Calculated properties

Within r²SCAN+rVV10, an M-phase (P21/c) HfO2 (010) film with 5 layers of metal ions and vacuum on both sides (without adsorbed species) (remark: not checked against measurements; it may have no barrier to the lower form; only metastable) is found to have a CN_eff (cation layer 1 from the higher-E_vac side) of 5.3, a CN_eff (cation layer 2 from the higher-E_vac side) of 6.5, a CN_eff (cation layer 3 from the higher-E_vac side) of 6.6, a CN_eff (cation layer 4 from the higher-E_vac side) of 6.7 and a CN_eff (cation layer 5 from the higher-E_vac side) of 4.7. Within r²SCAN+rVV10, an isolated slab with 5 metal-atom layers built from bulk non-polar Pbcn ZrO2 in the (111) orientation (reference cell for hkl: 5.0 × 5.6 × 5.2 Å, adsorbate loading per face: 4 H2O per 48 Å²) (remark: not checked against measurements; the Pbcn crystal isn't quite a minimum) is found to have an effective coordination number (ECoN) of cation layer 1, counted from the surface (average of the two surfaces) of 5.7, an effective coordination number (ECoN) of cation layer 2, counted from the surface (average of the two surfaces) of 5.7 and an effective coordination number (ECoN) of cation layer 3, counted from the surface (average of the two surfaces) of 5.8. Within r²SCAN+rVV10, an unsupported (100) nanosheet comprising 6 cationic layers of orthorhombic Pca21-Hf0.5Zr0.5O2 (c as the polar axis, Hf layers alternating with Zr layers, each surface carrying 1 adsorbed NH3 per 26 Å²) (remark: not checked against measurements) is found to have a cation layer 1 effective coordination number (layers numbered from the +P face) of 6.2, a cation layer 2 effective coordination number (layers numbered from the +P face) of 6.6, a cation layer 3 effective coordination number (layers numbered from the +P face) of 6.7, a cation layer 4 effective coordination number (layers numbered from the +P face) of 6.7, a cation layer 5 effective coordination number (layers numbered from the +P face) of 6.6 and a cation layer 6 effective coordination number (layers numbered from the +P face) of 6.1.